HSE06 ΔSCF on r2SCAN+rVV10 geometries run on amorphous HfO2 with 6.7 F per nm², surface Hf atom (bonded to 5 O and F, and to Cl of the adsorbate; 3.3 Å below the adsorbate-free surface's top heavy atom) beside intact adsorbed BCl3, coverage 0.84 per nm² (remark: its lab check passed, but had no case like this; one small patch, and a learned potential made the glass; the surface is metastable, as it has a lower form; its calibration, in a metal, may not carry over; less sure for a transition metal in a compound) finished: Hf 4f7/2 binding energy (referenced to the vacuum level of the adsorbate-free surface, calibrated to one measured line) = 22.76 eV